Calculated properties

Q: What does ωB97X-D3(BJ) give for gaseous Mo(CO)5(py) (name: pentacarbonyl(pyridine)molybdenum)?
A: The maximum C-Mo-N angle is 180 deg.